Calculated properties

* alpha-cristobalite germania [#92]: r²SCAN lattice thermal conductivity along the most conductive direction at 300 K (BTE, r2SCAN) 8.81 W/(m K)
* Al6Ba5O14 [#36]: r²SCAN lattice thermal conductivity along the most conductive direction at 300 K (BTE, r2SCAN) 3.49 W/(m K)